Simulation summary

Calculations on PbSiGe2 (Pmm2) (-0.75% biaxial strain in the (001) plane) with r²SCAN yield a d_max from Si to its first coordination shell of 2.643 angstrom and an out-of-plane strain normal to (001) of 0.626 %.

With r²SCAN, we obtain for Co6SiGe3 (Cm) (-2.4% uniaxial strain along [001]) a d_max from Si to its first coordination shell of 2.475 angstrom and an average transverse strain of 0.755 %.

With HSE06, we obtain for Pd2Si5GeP4 (P1) (-4.5% uniaxial strain along [010]) a d_max from Si to its first coordination shell of 2.457 angstrom and an average transverse strain of 1.314 %.

Calculations on orthorhombic BaSi2 (-1.5% biaxial strain in the (010) plane) with r²SCAN yield a d_max from Si to its first coordination shell of 2.411 angstrom and an out-of-plane strain normal to (010) of 0.994 %.

With r²SCAN, we obtain for ordered RuNi3Si1.5Ge0.5 (Pm) (+1% biaxial strain in the (100) plane) a d_max from Si to its first coordination shell of 2.579 angstrom and an out-of-plane strain normal to (100) of -1.276 %.

Calculations on TiNi2Si6 (Immm) (+2% biaxial strain in the (010) plane) with r²SCAN yield a d_max from Si to its first coordination shell of 2.778 angstrom and an out-of-plane strain normal to (010) of -1.951 %.

Calculations on La4ZnCd2HgSi4 (C2) (at 1.5 GPa) with r²SCAN yield a d_max from Si to its first coordination shell of 2.572 angstrom and a volumetric change of -1.919 %.

Calculations on Hf3SiO (Cmcm) (at 3 GPa) with r²SCAN yield a d_max from Si to its first coordination shell of 2.773 angstrom and a volumetric change of -1.631 %.

With HSE06, we obtain for open-framework Si (Si24) (Cmcm) (+0.8% uniaxial strain along [001]) a d_max from Si to its first coordination shell of 2.379 angstrom and an average transverse strain of -0.142 %.

Calculations on ordered Sn1.5Si2.5GeC3 (P3m1) (+0.8% biaxial strain in the (0001) plane) with r²SCAN+rVV10 (remark: doubtful: a label or description may not fit the structure that was computed) yield a d_max from Si to its first coordination shell of 2.012 angstrom.

With r²SCAN, we obtain for Co3RuNi4Si4 (P-1) (-1% biaxial strain in the (100) plane) a d_max from Si to its first coordination shell of 2.813 angstrom and an out-of-plane strain normal to (100) of 1.009 %.

Calculations on orthorhombic tridymite (SiO2) (C222_1) with HSE06 yield a d_max from Si to its first coordination shell of 1.609 angstrom.